Calculated properties

## MgAl7 (space group R-3m), Ag substituting for Mg, 1 in 4
PBEsol results
energy of substitution: -0.54 eV